Simulation summary

| Formula | Space group | Case | Method | Remark | Result |
|---|---|---|---|---|---|
| orthorhombic Co1 Ir2 Nb1 | Amm2 | - | LDA | - | density of states within about 0.2 eV of the Fermi level 0.625 states/eV per atom |
| Nb2Mo5 | I4/mmm | +1.6% uniaxial strain along [110] | SG4 | - | density of states within about 0.2 eV of the Fermi level 0.538 states/eV per atom |
| rhombohedral Ca1 In2 | R-3m | - | WC | - | density of states within about 0.2 eV of the Fermi level 0.439 states/eV per atom; mean Fermi velocity 7.489 10⁵ m/s |
| monoclinic Al1 La2 Pd4 Pt2 | C2/m | - | r2SCAN-L | - | density of states within about 0.2 eV of the Fermi level 0.369 states/eV per atom |
| trigonal Hf1 P2 Sb2 Zr3 | P3m1 | -1.5% biaxial strain in the (10-10) plane | HSE12s+SOC | - | density of states within about 0.2 eV of the Fermi level 0.192 states/eV per atom |
| tetragonal ordered Zr0.8Ti0.2Mg | P4/mmm | - | AM05 | - | density of states within about 0.2 eV of the Fermi level 0.701 states/eV per atom |
| trigonal C5 Mo2 Si2 W1 | P3m1 | - | LDA (VWN) | - | density of states within about 0.2 eV of the Fermi level 0.533 states/eV per atom |
| tetragonal Pt2Si (diplatinum silicide) | I4/mmm | +2% uniaxial strain along [110] | HSE06 | - | density of states within about 0.2 eV of the Fermi level 0.223 states/eV per atom; mean Fermi velocity 11.66 10⁵ m/s; energy relative to the unstrained cell 7.206 meV/atom; uniaxial stress, positive in tension 7.148 GPa |
| cubic Co1 Fe1 Ga1 V1 | F-43m | - | LDA | doubtful: the smearing may have much effect on the result | density of states within about 0.2 eV of the Fermi level 1.213 states/eV per atom; spin polarisation near the Fermi level 28.88 %; largest spin moment on one atom 0.298 μB |
| orthorhombic Cu1 Pd2 Pt2 | Cmcm | - | HSEsol | - | density of states within about 0.2 eV of the Fermi level 0.945 states/eV per atom |
| cubic Co1 Mn2 Sn1 | F-43m | - | LDA | - | density of states within about 0.2 eV of the Fermi level 1.041 states/eV per atom; mean Fermi velocity 1.040 10⁵ m/s; spin polarisation near the Fermi level 88.82 %; largest spin moment on one atom 2.627 μB |
| ZrTiPd2Si4 | Pm | +1.5% biaxial strain in the (001) plane | r²SCAN | - | density of states within about 0.2 eV of the Fermi level 0.372 states/eV per atom; energy relative to the unstrained cell 3.768 meV/atom; mean in-plane stress, positive in tension 2.578 GPa |
| hexagonal C1 Si1 Zr2 | P6_3/mmc | - | revTPSS | - | density of states within about 0.2 eV of the Fermi level 0.357 states/eV per atom |
| orthorhombic Fe1 Mn1 Ni5 Pt1 | Amm2 | - | PBEsol | - | density of states within about 0.2 eV of the Fermi level 0.748 states/eV per atom; spin polarisation near the Fermi level -28.46 %; largest spin moment on one atom 3.273 μB |
| orthorhombic C2 V2 Zr1 | Immm | - | rVV10 | - | density of states within about 0.2 eV of the Fermi level 0.397 states/eV per atom |
| monoclinic Mo1 Te6 W2 | C2/m | - | vdW-DF2 | - | density of states within about 0.2 eV of the Fermi level 0.558 states/eV per atom |
| tetragonal As2 Ca1 Cu6 | P4/mmm | - | LDA (VWN) | - | density of states within about 0.2 eV of the Fermi level 0.333 states/eV per atom |
| cubic Ge2 Rh1 | Fm-3m | - | LDA | - | density of states within about 0.2 eV of the Fermi level 0.406 states/eV per atom; mean Fermi velocity 7.503 10⁵ m/s; shear modulus (Hill average) 18.37 GPa; Young's modulus (Hill average) 52.92 GPa; elastic constant C11 170.0 GPa; elastic constant C12 137.8 GPa |
| orthorhombic Al1 Cu3 Pt2 Ta1 Ti1 | Pmm2 | -3% biaxial strain in the (001) plane | OFR2 | - | density of states within about 0.2 eV of the Fermi level 0.627 states/eV per atom |
| monoclinic Mo1 Re1 Se6 Ti1 | Cm | on the lattice of TiMoReS6 | rev-vdW-DF2 | - | density of states within about 0.2 eV of the Fermi level 0.313 states/eV per atom |
| rhombohedral B1 Ga3 In1 Sb5 | R3m | - | MGGAC | - | density of states within about 0.2 eV of the Fermi level 0.028 states/eV per atom |
| tetragonal Cd1 Mo1 Ti2 | P4/mmm | - | PBEsol | - | density of states within about 0.2 eV of the Fermi level 0.923 states/eV per atom; mean Fermi velocity 3.051 10⁵ m/s; shear modulus (Hill average) 41.80 GPa; Young's modulus (Hill average) 113.3 GPa; elastic constant C11 223.5 GPa; elastic constant C12 111.2 GPa |
| orthorhombic Mo1 Nb1 | Imm2 | - | LDA | - | density of states within about 0.2 eV of the Fermi level 0.592 states/eV per atom |
| cubic Ag4 Sc1 Sn1 | F-43m | - | r²SCAN | - | density of states within about 0.2 eV of the Fermi level 0.682 states/eV per atom |
| orthorhombic Au3 Bi1 O6 | Cmmm | on the lattice of Cu3BiO6 | revTPSS | - | density of states within about 0.2 eV of the Fermi level 0.402 states/eV per atom |
| tetragonal C1 Mo2 Pr1 Si2 | P4/mmm | - | HSE06 | - | density of states within about 0.2 eV of the Fermi level 0.304 states/eV per atom |
| monoclinic Pt1 Se3 Te1 Zr1 | Pm | on the lattice of HfZrSe3Te | LDA | - | density of states within about 0.2 eV of the Fermi level 0.247 states/eV per atom |
| cubic Nb1 Rh1 V4 | F-43m | - | HISS | - | density of states within about 0.2 eV of the Fermi level 0.796 states/eV per atom |
| cubic MnSi2 (manganese disilicide) | Fm-3m | - | OFR2 | - | density of states within about 0.2 eV of the Fermi level 0.506 states/eV per atom; mean Fermi velocity 5.584 10⁵ m/s; spin polarisation near the Fermi level -25.27 %; largest spin moment on one atom 1.828 μB |
| Ag8Si | I4/mmm | - | PBEsol | - | density of states within about 0.2 eV of the Fermi level 0.248 states/eV per atom |
| monoclinic Ba1 Ni2 Sn2 Sr1 | Cm | -0.75% biaxial strain in the (001) plane | PBEsol | - | density of states within about 0.2 eV of the Fermi level 0.555 states/eV per atom; energy relative to the unstrained cell 0.712 meV/atom; mean in-plane stress, positive in tension -0.598 GPa |
| monoclinic Ge1 In1 Sb1 | Cm | - | OFR2 | - | density of states within about 0.2 eV of the Fermi level 0.390 states/eV per atom |